Computed values

With LAK on r²SCAN geometries, we obtain for an O atom (bonded to 1 In, 1 Ga and 1 Zn; 3.34 Å from the defect) (the lower in coupling of 2 such) at an O vacancy holding one H (charge -1; as H on metal; the missing O was bonded to 2 In and 2 Zn; nearest metals In at 2.1 Å, Zn at 2.2 Å, Zn at 2.3 Å, In at 2.4 Å and In at 2.8 Å) in amorphous 4:2:3 indium-gallium-zinc oxide (remark: such values missed their lab check; a learned potential made the glass; it may ionize in a larger cell; metals trap two of the electrons, and in HSE06 such forms are almost never as stable as charge +1) a NQCC C_Q for ¹⁷O of 3.84 MHz.

With HSE06 on r²SCAN geometries, we obtain for an O atom (bonded to 2 Ga and 1 Zn at 1.86 to 1.96 Å) in amorphous Ga-Zn-O with Ga:Zn = 1:1 (defect-free, melt-quenched sample 2) (remark: such values missed their lab check; a learned potential made the glass) a NQCC C_Q for ¹⁷O of 5.03 MHz.

Calculations on an O atom (bonded to 2 In and 1 Zn; to 3 In and 1 Zn without the defect; 2.35 Å from the defect) at an O vacancy (charge +2; the missing O was bonded to 2 In and 2 Zn; nearest metals In at 2.0 Å, Zn at 2.2 Å, Zn at 2.3 Å, Ga at 3.4 Å and Ga at 3.8 Å) in low-density amorphous InGaZnO4 (5.24 g/cm³) with r2SCAN (remark: such values missed their lab check; a learned potential made the glass; includes a lasting rearrangement of the glass) yield a NQCC C_Q for ¹⁷O of 3.62 MHz and an EFG asymmetry parameter η of 0.68.

With LAK on r²SCAN geometries, we obtain for an O atom (bonded to 1 In, 1 Ga and 1 Zn; 2.97 Å from the defect) at interstitial H (charge -1; as a hydroxyl; nearest metals Zn at 2.5 Å, Zn at 2.5 Å, Zn at 2.6 Å, Ga at 2.7 Å and In at 2.8 Å) in amorphous 1:1:2 indium-gallium-zinc oxide (remark: such values missed their lab check; a learned potential made the glass; metals trap two of the electrons, and in HSE06 such forms are almost never as stable as charge +1; includes a lasting rearrangement of the glass) a NQCC C_Q for ¹⁷O of 4.64 MHz.

With HSE06 on r²SCAN geometries, we obtain for an O atom (bonded to 3 Ga at 1.88 to 1.99 Å) in amorphous Ga-Zn-O with Ga:Zn = 5:1 (defect-free, melt-quenched sample 2) (remark: such values missed their lab check; a learned potential made the glass) a NQCC C_Q for ¹⁷O of 4.93 MHz.

Calculations on an O atom (bonded to 1 In and 3 Zn; 2.77 Å from the defect) at an O vacancy holding one H (charge -1; as H on metal; the missing O was bonded to 2 In and 2 Zn; nearest metals Zn at 1.8 Å, In at 2.0 Å, In at 2.3 Å, Zn at 2.4 Å and Zn at 3.3 Å) in amorphous In-Zn-O with In:Zn = 1:3 with r2SCAN (remark: such values missed their lab check; a learned potential made the glass; it may ionize in a larger cell; metals trap two of the electrons, and in HSE06 such forms are almost never as stable as charge +1) yield a NQCC C_Q for ¹⁷O of 3.80 MHz and an EFG asymmetry parameter η of 0.43.

With r2SCAN, we obtain for an O atom (bonded to 2 In and 1 Zn; 3.07 Å from the defect) at an O vacancy (charge 0; the missing O was bonded to 1 Ga and 2 Zn; nearest metals Ga at 1.6 Å, Zn at 1.7 Å, Zn at 1.7 Å, Zn at 3.0 Å and Zn at 3.2 Å) in amorphous 5:1:3 indium-gallium-zinc oxide (remark: such values missed their lab check; a learned potential made the glass) a NQCC C_Q for ¹⁷O of 5.72 MHz and an EFG asymmetry parameter η of 0.51.

With LAK on r²SCAN geometries, we obtain for an O atom (bonded to 4 In at 2.12 to 2.30 Å) in amorphous In-Ga-O with In:Ga = 2:1 (defect-free, melt-quenched sample 2) (remark: such values missed their lab check; a learned potential made the glass) a NQCC C_Q for ¹⁷O of -1.88 MHz.

Calculations on an O atom (bonded to 2 In and 2 Zn at 2.00 to 2.32 Å) in amorphous In-Zn oxide (In:Zn = 1:1) (defect-free, quenched sample 2) with LAK on r²SCAN geometries (remark: such values missed their lab check; a learned potential made the glass) yield a NQCC C_Q for ¹⁷O of -2.39 MHz.

With HSE06 on r²SCAN geometries, we obtain for an O atom (neighbours In at 2.10 Å (which has 4 O), In at 2.15 Å (6 O), In at 2.26 Å (6 O), In at 2.39 Å (4 O); 2.53 Å from the defect) at interstitial H (charge -1; as H on metal; nearest metals In at 1.8 Å, In at 2.7 Å, In at 2.7 Å, In at 3.1 Å and In at 3.1 Å) in amorphous 10:1:1 indium-gallium-zinc oxide (remark: such values missed their lab check; a learned potential made the glass; usually not the lowest form at this charge) a NQCC C_Q for ¹⁷O of 2.27 MHz and an EFG asymmetry parameter η of 0.43.

With LAK on r²SCAN geometries, we obtain for an O atom (bonded to 1 In, 2 Ga and 1 Zn; 3.35 Å from the defect) at interstitial H (charge +1; as a hydroxyl; nearest metals In at 2.6 Å, Ga at 2.6 Å, In at 2.7 Å, Ga at 2.7 Å and Ga at 3.0 Å) in amorphous 2:2:1 indium-gallium-zinc oxide (remark: such values missed their lab check; a learned potential made the glass) a NQCC C_Q for ¹⁷O of 3.71 MHz.

Calculations on an O atom (bonded to 3 In at 2.09 to 2.15 Å) in amorphous 3:1:2 indium-gallium-zinc oxide (defect-free, melt-quenched sample 6) with r2SCAN (remark: such values missed their lab check; a learned potential made the glass) yield a NQCC C_Q for ¹⁷O of 5.32 MHz and an EFG asymmetry parameter η of 0.53.

Calculations on an O atom (bonded to 1 In and 3 Zn; 3.16 Å from the defect) at interstitial H (charge -1; as H on metal; nearest metals Zn at 1.6 Å, Zn at 1.7 Å, In at 2.9 Å, In at 3.1 Å and Zn at 3.3 Å) in amorphous In-Ga-Zn oxide (In:Ga:Zn = 2:1:3) with r2SCAN (remark: such values missed their lab check; a learned potential made the glass; usually not the lowest form at this charge) yield a NQCC C_Q for ¹⁷O of -1.49 MHz and an EFG asymmetry parameter η of 0.50.

Calculations on an O atom (neighbours Zn at 1.88 Å (which has 4 O), Zn at 1.92 Å (4 O), In at 2.27 Å (6 O), Zn at 2.47 Å (4 O); 2.57 Å from the defect) at an O vacancy holding one H (charge -1; as H on metal; the missing O was bonded to 4 Zn; nearest metals Zn at 1.1 Å, Zn at 1.6 Å, Zn at 2.2 Å, Zn at 3.2 Å and Zn at 3.3 Å) in amorphous 1:1:4 indium-gallium-zinc oxide with LAK on r²SCAN geometries (remark: such values missed their lab check; a learned potential made the glass; metals trap two of the electrons, and in HSE06 such forms are almost never as stable as charge +1; includes a lasting rearrangement of the glass) yield a NQCC C_Q for ¹⁷O of -1.06 MHz and an EFG asymmetry parameter η of 0.41.

Calculations on an O atom (bonded to 3 In and 1 Ga at 1.92 to 2.47 Å) in amorphous 1:3:2 indium-gallium-zinc oxide (defect-free, melt-quenched sample 1) with LAK on r²SCAN geometries (remark: such values missed their lab check; a learned potential made the glass) yield a NQCC C_Q for ¹⁷O of 2.28 MHz.

Calculations on an O atom (bonded to 2 In, 1 Ga and 1 Zn; 2.68 Å from the defect) at an O vacancy holding one H (charge -1; as H on metal; the missing O was bonded to 4 In; nearest metals In at 1.7 Å, In at 2.2 Å, In at 2.3 Å, In at 2.6 Å and In at 3.7 Å) in amorphous 5:1:6 indium-gallium-zinc oxide with HSE06 on r²SCAN geometries (remark: such values missed their lab check; a learned potential made the glass; it may ionize in a larger cell; metals trap two of the electrons, and in HSE06 such forms are almost never as stable as charge +1) yield a NQCC C_Q for ¹⁷O of 2.36 MHz.